Calculated properties

α-cristobalite SiO2(101) with 4.9 single silanols per nm², reaction B-O-H* + GaMe3 → B-O-GaMe2* + CH4 (next cycle's ligand exchange; following O-H* + BCl3 → O-BCl2* + HCl and then O-BCl2* + H2O → O-BCl(OH)* + HCl and then O-BCl(OH)* + H2O → O-B(OH)2* + HCl; the grafted B is bonded to one O of the surface), 1.63 nm² cell by transition-state theory on RPBE//r2SCAN+rVV10 (remark: r2SCAN+rVV10 missed its lab check on barriers) -> log10 reaction rate (s⁻¹ per free site, from the gas, 1 Torr, 100 °C) -10.4, log10 reaction rate (s⁻¹ per free site, from the gas, 1 Torr, 200 °C) -8.2, log10 reaction rate (s⁻¹ per free site, from the gas, 1 Torr, 300 °C) -6.8, log10 reaction rate (s⁻¹ per free site, from the gas, 1 Torr, 400 °C) -5.7
Ge(100)-(2×1), with one SH and one H on each dimer, and every SH on the same side of the row, reaction S-H* + InMe3 → S-InMe2* + CH4 (first ligand exchange), 1.28 nm² cell by transition-state theory on rev-vdW-DF2//r2SCAN+rVV10 (remark: r2SCAN+rVV10 missed its lab check on barriers) -> base-10 logarithm of the per-site rate (s⁻¹, per free site) of barrier crossing from the gas at 1 Torr and 100 °C -0.5, base-10 logarithm of the per-site rate (s⁻¹, per free site) of barrier crossing from the gas at 1 Torr and 200 °C -0.5, base-10 logarithm of the per-site rate (s⁻¹, per free site) of barrier crossing from the gas at 1 Torr and 300 °C -0.5, base-10 logarithm of the per-site rate (s⁻¹, per free site) of barrier crossing from the gas at 1 Torr and 400 °C -0.5, log10[k(100 °C)/s⁻¹], starting from the adsorbed state 5.3, log10[k(200 °C)/s⁻¹], starting from the adsorbed state 6.9